DFT results

As2Se3 in Pnma, interstitial As
functional: DD-RSH-CAM
remark: The perfect crystal gains by a distortion that a defect or a carrier set off in another calculation, so it is probably unstable at 0 K, and these numbers are for the undistorted form
(3+/+) defect level above the top of the valence band: 0.98 eV
(3+/+) defect level below the bottom of the conduction band: 0.23 eV

Tutton salt Cs2Cr(SO4)2·6H2O(010), outermost layer O, subsurface H, from the bulk band edges
functional: DFT-HSE06
electron affinity (EA): 1.13 eV

Ba3NF3 in P21/m, K_{Ba}, Wyckoff 2e, x = 0.22, y = 0.25, z = 0.92, equilibrated with the competing phases the compound would decompose into
functional: r2SCAN with HSE06 band edges
remark: further charges may be stable
formation energy for EF in the middle of the band gap: 0.89 eV

HgC4N3H5Cl2(011) in P21/m, outermost layer Cl (out of HCl2), subsurface Hg, from the bulk band edges
functional: DFT-HSE06
electron affinity (EA): 3.48 eV

C-type Y2O3, (Si_{Y} + O_{i}) complex
functional: DFT-HSE06
(+/−) defect level above the top of the valence band: 1.79 eV
(+/−) defect level below the bottom of the conduction band: 3.87 eV
(−/3−) defect level above the top of the valence band: 5.27 eV
(−/3−) defect level below the bottom of the conduction band: 0.39 eV

Sr6Co5O15(001) in C2, outermost layer 2 O, subsurface Sr, from the bulk band edges
functional: r2SCAN+U
electron affinity (EA): 3.67 eV

SrAg2SiSe2S2(100) in C2, outermost layer Ag, subsurface SeS
functional: DFT-r2SCAN
surface energy: 0.37 J m⁻²

GaAl3N4 in P-43m, neutral V_{Ga}, Ga-rich conditions
functional: DFT-r2SCAN
formation energy E_f: 7.41 eV

rutile TiO2, migration of the carbon interstitial, q=+4
functional: RPA+ on HSE06's orbitals
remark: this method missed its lab check
ΔEm ([0 0 1] direction): 0.89 eV

Mg3HgSe4(210) in P-43m, outermost layer half a plane of Mg, subsurface Se, Mg (out of MgHg) and Se, from the bulk band edges
functional: r2SCAN+rVV10
ionization potential: 6.70 eV

CaH2P2O7 in C2/c, neutral V_{H}, H-rich conditions
functional: DFT-r2SCAN
formation energy E_f: 3.10 eV

Ag2ZnIn2S5 in Cm, (010) surface, ending in Ag2ZnIn2S5 over Ag2ZnIn2S5
functional: DFT-r2SCAN
surface energy: 0.48 J m⁻²

Zn3SeS2 in Cc, S_{i}
functional: r2SCAN with HSE06 band edges
ZPL (e⁻ capture at q = +1): 2.34 eV
Franck–Condon shift for electron capture at charge +1: 0.37 eV
average phonon energy ⟨ħω⟩ for electron trapping at a defect of charge +1: 36 meV
classical barrier for nonradiative electron capture in the +1 charge state: 2.62 eV
emission peak energy for radiative electron capture in charge state +1: 1.97 eV
300 K emission peak width (FWHM) for capture of a CBM electron by the +1 charge state: 0.35 eV

LuY3O6 in C2, N_{O}, 4c (0.14, 0.38, 0.26)
functional: r2SCAN with HSE06 band edges
remark: further charges may be stable
300 K emission peak width (FWHM) for capture of a CBM electron by the 0 charge state: 0.64 eV

Ca0.5Mg0.5CN2 in R-3m, random mixed crystal
functional: DFT-r2SCAN
formation energy: -0.87 eV per atom

Ag3PSe4 in Pmn21, self-trapped electron
functional: DFT-r2SCAN
remark: no self-trapped carrier was found
EST: 0.00 eV

CsGdSiS4(011) in P212121, outermost layer half a plane of S, subsurface half a plane of Gd, S, Si, half a plane of S and S
functional: r2SCAN+rVV10
sphere-integrated magnetic moment of the topmost gadolinium atoms: 6.96 μB

wadeite (K2ZrSi3O9), N_{O}, Wyck. 6h, x/a = 0.48, y/b = 0.39, z/c = 0.25
functional: DFT-HSE06
remark: further charges may be stable
(0/−) defect level above the top of the valence band: 2.71 eV
(0/−) defect level below the bottom of the conduction band: 3.97 eV

β-Li2TiO3 in C2/c, (001) surface, ending in half a plane of Li over 3 O, from the bulk band edges
functional: DFT-r2SCAN
ionization potential: 4.30 eV

BiCuW2O8 in P-1, N on O's site, site 2i at 0.46 0.3 0.52
functional: DFT-HSE06
remark: further charges may be stable
(0/−) defect level above the top of the valence band: 0.59 eV
(0/−) defect level below the bottom of the conduction band: 1.76 eV

CaZn2As2 in P-3m1, Ca_{Zn}, defect formation energy minimized over growth conditions
functional: r2SCAN with HSE06 band edges
defect formation energy at the valence band maximum (q = 0): 1.11 eV

WO3 in P4/nmm
functional: DFT-r2SCAN
W–O nearest-neighbor distance: 1.74 Å

Cd2SiO4(111) in Fddd, outermost layer Cd, subsurface O
functional: DFT-r2SCAN
surface energy: 0.82 J m⁻²

AcCl3 in P63/m, Sr_{Ac}, defect formation energy minimized over growth conditions
functional: r2SCAN+rVV10 with HSE06 band edges
remark: further charges may be stable
formation energy for EF in the middle of the band gap: -0.27 eV